With r2SCAN+rVV10//rev-vdW-DF2, we obtain for the surface reaction CH3NC(C)O_ads → CH3NCO_ads + C_ads over Ru(10-11) (remark: not checked against measurements) a ΔE_rxn (species adsorbed separately) of -0.73 eV.

With RPBE//r2SCAN+rVV10, we obtain for the reaction Cl* + H* → HCl(g) (recombinative desorption) with one atom from each of two neighbouring top atoms that aren't dimerised (GeH-Cl and GeH-H) on otherwise H-saturated Ge(001)-2×1 with in-plane strain ε∥ = +1.5% (2.64 nm² cell) (remark: not checked against measurements) an overall reaction energy, products separated of 0.16 eV, an energy change of reaction up to the adsorbed products of 0.23 eV and an energy needed to release the adsorbed product into the gas phase of -0.07 eV.